Compound, System, Method, Peak restoring force on the Si(OH) group [eV/Å], Vertical displacement of Si(OH) at maximum force [Å], off-normal angle of the Si(OH) trajectory as it gets clear of the surface [deg], Translational kinetic energy of Si(OH) parallel to the surface at the moment of escape [eV], "Internal kinetic energy E_kin,int of Si(OH) on clearing the surface [eV]", Substrate kinetic energy as Si(OH) escapes from the surface [eV]
"Si0.5Ge0.5(100) with Si–OH and Ge–H on each dimer, the two orientations alternating along the row", "recoil ejection of Si(OH) from the surface, 8.413 eV outward normal kick, whole Si(OH) moiety, anchored by 2 Si-Si and 1 Si-Ge back-bonds, Si 2.18 Å below the highest atom, 1.22 nm² cell, 0 K, 1 trajectory", r²SCAN molecular dynamics, 4.56, 0.990, 39, 0.36, 0.15, 0.78